PBEsol on r2SCAN geometries run on Au substituting for Mo in amorphous Mo2C, mean value over the sites sampled (remark: not checked against measurements; a learned potential made the glass; some hops end in hardly any well; sites were chosen for an easy hop of the host's atom) finished: jump barrier into an adjacent molybdenum vacancy = 0.24 eV